pristine Cu(111), surface Cu atom (bonded to H and 9 Cu, and to Si of the adsorbate; 0.1 Å above the adsorbate-free surface's top heavy atom) beside intact adsorbed Si2H6, coverage 1.14 per nm² / r²SCAN on r²SCAN+rVV10 geometries (remark: partly dissociated, with a bond stretched by over 18%; at best metastable, as a reacted form is lower) / ground-state QTAIM charge of Cu: 0.05 e / Bader charge on core-ionised Cu, counting the hole's positive charge: 0.55 e